{"formula": "InSb", "case": "Co_In center", "xc": "DD-RSH-CAM", "remark": "this charge state isn't settled", "distance between Co and its nearest neighbor Sb in the -1 charge state [angstrom]": 2.70, "off-center distance of the Co dopant, charge state -1 [angstrom]": 0.07}